orthorhombic Ca2Zn2Sn3 [#63] | r²SCAN | real part of the dielectric constant at a wavelength of 633 nm 1.3 | ε″(633 nm) 30
Sr2RhIr3Ga4 [P-4m2] | r²SCAN | real part of the dielectric constant at a wavelength of 633 nm -4.3 | ε″(633 nm) 24
PrCu2Si2 [I4/mmm] | r²SCAN | real part of the dielectric constant at a wavelength of 633 nm 0.30 | ε″(633 nm) 20
orthorhombic CaMgPt [#62] | r²SCAN | real part of the dielectric constant at a wavelength of 633 nm -7.9 | ε″(633 nm) 20